crystal, system, theory, remark, ⟨Ba–X⟩ bond length [Å], minimum Ba bond distance d_min [Å], ECN of Ba, maximum displacement d_max of Ba from its ideal site [Å], ⟨Sn–X⟩ bond length [Å], minimum Sn bond distance d_min [Å]
Ruddlesden–Popper (RP) compound Ba5Sn4O13, "space group I4/mmm, zero stress", r2SCAN+rVV10, not checked against measurements, 2.883, 2.638, 10.7, 0.04, 2.064, 2.059